HgBeTe2 (space group I-42d, no. 122), K replacing Hg (KHg)
functional: r²SCAN+rVV10, against HSE06's band edges
acceptor level above the VBM: 0.25 eV
deepest defect level measured from the nearest band edge: 0.25 eV

Na2W2O7 (space group Cmc21)
functional: G₀W₀@r²SCAN (with r²SCAN's spin-orbit coupling added)
calculated minimum direct band gap (G0W0+SOC): 4.18 eV
calculated E_g,dir − E_g (G0W0+SOC): 0.26 eV

AsTe2 (310) surface (space group C2/m, no. 12)
functional: r²SCAN+D4
WF: 4.95 eV

ScIr3B2 (11-20) surface (space group P6/mmm, no. 191)
functional: r²SCAN
E_surf: 2.08 J m⁻²

Li16Fe8B7CO32 (space group C2)
functional: HSE06
remark: the magnetic order is undecided
magnetic moment: 0.02 μ_B/atom

Zn4V2O9 (space group P21, no. 4)
functional: r²SCAN+U
elastic shear modulus: 36 GPa
modulus of elasticity in tension: 98 GPa

Ba3Nb2S7 (space group I4/mmm, no. 139)
functional: r²SCAN+rVV10
average volume per atom: 24.6 Å³/atom

Ti9O2N4 (space group C2/m), (001) surface, slab: large
functional: r²SCAN
r²SCAN adsorption energy of F: -3.023 eV

ZrCu2Cd (111) surface (space group Fm-3m, no. 225)
functional: r²SCAN
E_surf: 1.73 J m⁻²

Cu3Mo2O9 (space group Pnma)
functional: r²SCAN+U
formation enthalpy: -1.44 eV/atom

Cd4B6O13 (space group I-43m, no. 217)
functional: r²SCAN
formation enthalpy: -2.15 eV/atom

Fe3Ga4Si (space group P-1, no. 2)
functional: r²SCAN
compression modulus: 111 GPa

PtGeS (space group Pca21, no. 29), neutral Pt monovacancy (VPt)
functional: r²SCAN
net moment change per monovacancy (ΔM_vac): 0.00 μ_B

chalcopyrite magnesium germanium diarsenide (110) surface
functional: the study of adsorption in HSE06+D4 (starting from r²SCAN+rVV10's structures)
adsorption energy of hydrogen from HSE06 with the D4 dispersion correction: 0.04 eV

Ba7BiRu16O48 (space group P31m, no. 157)
functional: HSE06
calculated E_g: 1.46 eV

magnesium dimolybdate (space group P21/c, no. 14)
functional: r²SCAN+U
compression modulus: 33 GPa

Er2OsCd (space group P4/mmm, no. 123)
functional: r²SCAN+rVV10
elongation of the Wulff polyhedron: 1
ECS flatness: 1.369
area fraction of the dominant facet family in the Wulff shape: 23 %
⟨γ⟩_Wulff: 1.53 J m⁻²
formation energy at a particle size of 5 nm: -0.153 eV/atom
sphericity (Wulff construction): 0.95

Ti2TaTl (space group P4/mmm, no. 123)
functional: r²SCAN
magnetic moment: 0.00 μ_B/atom

Ba3SrTa2O9 (space group P63/mmc), (10-12) surface
functional: r²SCAN
E_surf: 0.96 J m⁻²

BiThTe (001) surface (space group P4/nmm, no. 129)
functional: RPBE
ΔE_H (RPBE): 0.20 eV
RPBE adsorption energy of OH: -1.41 eV
ΔE_H* − ΔE_OH* from RPBE: 1.61 eV

thallium(I) orthovanadate (space group Imm2, no. 44)
functional: r²SCAN
r2SCAN high-frequency relative permittivity: 5.49

La9Bi5O5 (space group P4/n, no. 85)
functional: r²SCAN+rVV10
average volume per atom: 27.4 Å³/atom

MgZn3O4 (space group Cm), gap: HSE06, wavelength: 589, thickness: 500
functional: r²SCAN with independent particles and HSE06's gap, at 589 nm
index of refraction at λ = 589 nm (if hν is below the direct bandgap): 1.90
refractive-index anisotropy Δn at 589 nm (when below the direct energy gap): 0.011

ordered Sr0.125Ca0.875TiO3 (space group I-4m2, no. 119)
functional: HSE06
bandgap calculated with spin–orbit coupling (SOC): 3.79 eV
theoretical density: 4.21 g/cm³
E_compound − E_competing phases: 17 meV/atom